Simulation summary

HSE06 on r2SCAN geometries predicts that an O atom (bonded to 3 In and 1 Ga; 3.85 Å from the defect) at interstitial H (charge +1; as a hydroxyl; nearest metals Ga at 2.3 Å, Ga at 2.4 Å, In at 2.6 Å, Ga at 3.0 Å and Ga at 3.0 Å) in a-InGaZnO4 (cooling rate 3 K/ps) (remark: such values missed their lab check; a learned potential made the glass) has an oxygen-17 quadrupolar coupling C_Q of 4.43 MHz.